Simulation summary

H-free a-SiO_xC_y with 9 at.% C (cell composition Si42C10O64), one HCl molecule, at one cell's limiting aperture, a ring window of 8 Si, 2 C and 6 O atoms, centered 1.79 Å from the closest atom of the undeformed glass, nearest contact H–O 1.58 Å
functional: rev-vdW-DF2 on r2SCAN+rVV10 geometries
remark: not checked against measurements; the glass is a bond-switching model; for the intact gas, which may also react with the glass
permeation activation energy E_P (maximum along the most favorable pathway through the glass, measured from the free gas): 4.07 eV
migration energy E_m (deepest site to the peak of the lowest-barrier path across the glass): 4.55 eV

Mo(110) (clean surface), ordered monolayer of the thiol C2H6S (R-SH → RS* + ½ H2, R = ethyl), Γ = 4.77 molecules nm⁻², 1/cell
functional: rev-vdW-DF2
remark: not checked against measurements
monolayer formation energy per molecule from the uncoated substrate and the vapor (negative values favorable): -2.55 eV
ΔE_rxn per unit area (vs uncoated surface + gas, negative if exothermic): -12.2 eV/nm²
work function of the bare surface: 4.85 eV

isolated neutral Sr–Os atom pair, Sr → Os (at rest), vs. E_lab, classical scattering on the repulsive part of V(r), lowest state found
functional: scalar-relativistic r2SCAN
remark: not checked against measurements
nuclear stopping cross-section ε_n at an incident energy of 146 eV: 307 eV Å²
nuclear stopping cross-section ε_n at an incident energy of 438 eV: 614 eV Å²
nuclear stopping cross-section ε_n at an incident energy of 1461 eV: 1190 eV Å²
nuclear stopping cross-section ε_n at an incident energy of 4382 eV: 1970 eV Å²

dissociative electron capture by gaseous RhOBr to give RhBr⁻ and atomic oxygen
functional: B2GP-PLYP-D3(BJ)//ωB97X-D3(BJ)
remark: not checked against measurements
thermodynamic threshold energy at 0 K: 2.37 eV

unsupported 2-cation-layer (001) slab cleaved from ferroelectric o-HfO2 (Pca21), polar axis along c, bare slab, optimized in-plane lattice constants, areas and face labels from the as-cut cell and its polarization
functional: HSE06 on r2SCAN+rVV10 geometries
remark: not checked against measurements
relative energy of the parent bulk polymorph, referenced to bulk monoclinic P21/c: 72.4 meV per cation

single Cu adatom on Ru(0001) with 0.25 ML Cr substituted into the top layer
functional: PBEsol
remark: the same calculation in r2SCAN+rVV10 missed its lab check on metal adatoms; the added element's arrangement is assumed
adatom binding energy relative to the free atom (negative = bound): -3.679 eV

TaI5_ads → TaI4_ads + I_ads on aluminum-terminated Al3Ta(110)
functional: harmonic transition-state theory on optB88-vdW//rev-vdW-DF2
remark: the same calculation in rev-vdW-DF2 missed its lab check on barriers
log10(k_f/s⁻¹) at 200 °C: 10.8
log10(k_f/s⁻¹) at 300 °C: 11.1
log10(k_f/s⁻¹) at 400 °C: 11.3
log10 of the reverse rate constant in s⁻¹ at 300 °C, per site at unit coverages: -0.9
log10 of the reactive uptake coefficient per gas-surface collision at T = 300 °C: 0.0

a single Co adatom on one layer of pseudomorphic Co on Cu(111)
functional: transition-state theory on r2SCAN+rVV10 with PBEsol's prefactor
remark: not checked against measurements; the added element's arrangement is assumed
adatom hop rate per path along the easy diffusion direction at 25 °C: 1.3e+11 s⁻¹

Al2O3 on arsenic-terminated (001) GaAs, Al atom (bonded to 3 O at 1.80 to 1.82 Å and 1 As at 2.41 Å; 0.9 Å into the amorphous Al2O3 from the interface) in a stack
functional: PBEsol ΔSCF on HSE06 geometries
remark: atoms' shifts narrowly missed their lab check; one small model of the interface; the frozen core made Al's shifts 12% off in test molecules
Al 2p binding energy shift relative to the average inside the amorphous Al2O3: -0.88 eV
initial-state Al 2p core-level shift with respect to the average line position inside the a-Al2O3: -0.07 eV
final-state part of the Al 2p CLS (vs. a-Al2O3 interior mean): -0.81 eV

clean TiN(100) surface, F atom (bonded to W, and to Ti of the surface; one of 4 alike) of intact adsorbed WF6, surface coverage 0.86 nm⁻²
functional: RPBE ΔSCF on r2SCAN+rVV10 geometries
remark: its lab check passed, but had no case like this
F 1s core-level binding energy relative to E_F (calibrated against one experimental peak): 684.72 eV

Si3N4 (trisilicon tetranitride), N recoil, β-Si3N4, 182-atom supercell, T = 0 K, single 20.6 eV recoil event, site not on a 3-fold axis, coordinated by 3 Si, initial velocity along [0.1 -0.05 -0.05 1], 38° from the vector to a bonded atom, Si lying 1.4 Å along and 1.1 Å off the recoil line
functional: PBEsol on r2SCAN geometries
remark: not checked against measurements
max. PE over trajectory frames (perfect lattice taken as zero): 16.22 eV

single Co adatom on uncoated GaN(10-10)
functional: r2SCAN+rVV10
remark: functionals disagree on its spin
shortest interatomic distance to N at the equilibrium adsorption site (lowest in energy): 1.92 Å
adsorption height at the most stable site, measured from the clean surface's topmost atom: 1.52 Å
Bader charge at the lowest-energy site: 0.36 e
absolute Hirshfeld spin moment of the adatom at its most stable site: 2.65 μB

monoclinic InGaZnO4 (indium gallium zinc oxide) [P2/m, No. 10], Zn_Ga-v_O pair, Ga and Zn ordered in rows, charge -1, on the O site with 2 Ga at 1.88 to 2.15 Å and 2 Zn at 1.97 Å, atom: Ga with 5 O at 1.86 to 2.20 Å, 3.3 Å from the defect
functional: HSE06 ΔSCF on r2SCAN geometries
remark: such values missed their lab check, which had only other elements
Ga 2p binding energy shift with respect to the pristine bulk: -0.51 eV

gaseous SeHPh, name: hydrido(phenyl)selenium
functional: ωB97M-V without VV10//ωB97X-D3(BJ)
remark: not checked against measurements
orientationally averaged static electronic polarizability: 14.9 Å3

gas-phase reaction Cr(CO)5(OH2) → Cr(CO)4(OH2) + CO
functional: PBE0-D3(BJ)
remark: a structure keeps a stray imaginary mode
reactant Cr-C distance to the leaving group: 1.894 Å
total WMBO to the leaving ligand: 0.78
relaxed stretching force constant of the bond being broken: 217 N/m
QTAIM charge of the leaving ligand in the reactant: -0.22 e
ΔE_elec for dissociation into unrelaxed fragments: 181 kJ/mol

α-cristobalite SiO2(101) slab with single (Q3) silanols at a coverage of 4.9 nm⁻², O atom (in Cl3H2HfO3Si; bonded to Si and Hf) of the adsorbed product of the step Hf-O-H* + SiCl4 → Hf-O-SiCl3* + HCl (earlier: HfCl4 binds at O-H and loses Cl as HCl, then H2O replaces the grafted group's Cl with OH, releasing HCl (three times)), surface coverage 0.61 nm⁻²
functional: r2SCAN ΔSCF on r2SCAN+rVV10 geometries
remark: its lab check passed, but had no case like this; the product may have lower forms
BE(O 1s) relative to E_vac of the surface prior to adsorption (single-line experimental calibration): 537.33 eV
O 1s binding energy shift relative to the substrate peak: -0.65 eV
initial-state contribution to the O 1s core-level shift relative to the substrate peak: -0.18 eV
O 1s XPS shift due to final-state effects, measured from the substrate's own peak: -0.47 eV

amorphous In-Ga oxide (In:Ga = 1:1), 36 Ga atoms, defect-free, quenched sample 2
functional: HSE06 on r2SCAN geometries
remark: such values missed their lab check; a learned potential made the glass
average absolute nuclear quadrupole coupling constant C_Q of ⁷¹Ga across all sites: 18.2 MHz
mean abs(C_Q) of ⁷¹Ga (16 sites, Ga–O CN = 4): 17.9 MHz
mean abs(C_Q) of ⁷¹Ga (19 sites, Ga–O CN = 5): 19.0 MHz

isolated neutral Tc–W atom pair, most stable electronic state found, E = 0 for the dissociated atoms
functional: scalar-relativistic CCSD(T)
remark: not checked against measurements; lacks spin-orbit coupling, which matters here; less sure, as one determinant describes the pair poorly
E_int at R = 1.8 Å: -2.846 eV

an isolated pair of neutral Cr and Fe atoms, lowest electronic state found, spin-unrestricted
functional: scalar-relativistic PBE0
remark: unlike r2SCAN's
N↑ − N↓ at 0.2 Å separation: 0.00

normal Si–Si bond close to the interface between a nitrided SiO2 film and a (001)-oriented Si substrate, 1.2 Å into the Si from interface 1, at a site bonded to 1 N + 3 Si, Fermi level at the VBM of Si
functional: r2SCAN
remark: one site in one model; not checked against measurements
energy to form charge state 0 from the neutral as-built site: 0.00 eV

dissociation H3NSO3 ⇌ H2NSO3⁻ + H⁺ in water, ligand, in any protonation state: sulfamate
functional: DLPNO-CCSD(T)/CBS//B3LYP-D4 plus ωB97M-V/SMD solvation with no outer waters and a literature proton hydration energy
remark: the same calculation in ωB97M-V/SMD missed its lab check; the method's mean absolute error on like measurements is 3.2 log units
−log₁₀ K_a (T = 25 °C): 0.4

Si(100)-(2×1), with one Cl on each dimer atom, etch step Cl2(g) → Cl (on the site's neighbour Si) + Cl (on the site's own Si), with the surface's Si-Si (the named bond) parted (the first reaction of Cl2 near the Si-Si dimer bond of (*O)(*Si)(*SiCl)SiCl; O inserted in one of its back bonds), 1.18 nm² cell
functional: HSE06-D3(BJ)//r2SCAN+rVV10
remark: not checked against measurements
adsorption energy E_ads before reaction (negative = exothermic): -0.21 eV
E_rxn (product minus isolated reactants): -2.28 eV

Rh(100) with one Rh atom 3.7 Å below the surface replaced by F
functional: rev-vdW-DF2
signed vertical distance of F above the clean slab's top atoms: -3.38 Å
shift of F from its lattice site: 0.45 Å
distance from the fluorine atom to its nearest rhodium neighbor: 2.35 Å
Bader charge on F: -0.66 e
largest shift in a host atom's position: 0.05 Å

gas-phase reaction MoO2Br2 + Si(CH3)(OSiH3)3 → MoO2(CH3)Br + SiBr(OSiH3)3, second reactant: a molecular model of a methyl; surface modeled: a low-k organosilicate
functional: ωB97M-V//ωB97X-D3(BJ) (ωB97X-V for some structures)
remark: another of the model's groups binds in the highest saddle, which may lie too low
transmission coefficient κ (Eckart tunneling, highest TS, 100 °C): 1
transmission coefficient κ (Eckart tunneling, highest TS, 200 °C): 1
transmission coefficient κ (Eckart tunneling, highest TS, 300 °C): 1
transmission coefficient κ (Eckart tunneling, highest TS, 400 °C): 1